First-principles data

Q: What does DFT-HSE06 give for TmBO3 [R-3c] (remark: 4f moments left out)?
A: The net spin moment is 0.0 μB per atom.

Task: estimate the r2SCAN+rVV10 result for Mg3GeSbN5 [P2_1].
Answer: net spin moment 0.0 μB per atom